Simulation summary

PET-OMat-S (machine-learned potential) gives CoRh6Pd (P4/mmm) a bulk modulus of 214 GPa.
PET-OMat-S (machine-learned potential) predicts that tantalum monosulfide (P6$_{3}$/mmc) has a bulk modulus of 198 GPa.
PBEsol gives CdZr$_{3}$O (Cmcm) (in the MgZr$_{3}$O lattice) a bulk modulus of 119 GPa.
GAM predicts that VSiP (P4/nmm) has a bulk modulus of 200 GPa.
HSE06 gives TaCu$_{3}$ (Fm$\bar{3}$m) a bulk modulus of 176 GPa.
PBEsol predicts that Ni$_{2}$CuTi$_{5}$ (Imm2) has a bulk modulus of 145 GPa.
EAM (force field) gives CoPd$_{7}$ (I4/mmm) a bulk modulus of 200 GPa.
r²SCAN predicts that PtTiGeSi (P4mm) has a bulk modulus of 149 GPa.
r²SCAN predicts that MgZrTe2 (P63/mmc) has a bulk modulus of 69 GPa.
PBEsol predicts that Sn4AsP3 (Pm-3m) has a bulk modulus of 82 GPa.
SevenNet-l3i5 (machine-learned potential) predicts that BiGa$_{2}$AlN$_{4}$ (I$\bar{4}$) (remark: doubtful: the cell is unstable against strain in DFT) has a bulk modulus of 150 GPa.
PET-OMAD-S (machine-learned potential) gives ordered In$_{0.75}$Ga$_{0.25}$Lu (P4/mmm) a bulk modulus of 67 GPa.
r²SCAN gives LuPt$_{2}$Ni (P4/mmm) a bulk modulus of 183 GPa.
EAM (force field) gives Ta$_{4}$Pd (Fmmm) (remark: doubtful: it relaxed to a cell whose proportions differ from the given one's by over 8%) a bulk modulus of 179 GPa.
r²SCAN gives V$_{2}$CrIr$_{9}$ (P4/mmm) a bulk modulus of 332 GPa.
PET-OMat-S (machine-learned potential) predicts that Co$_{2}$WGe$_{2}$ (I4/mmm) has a bulk modulus of 196 GPa.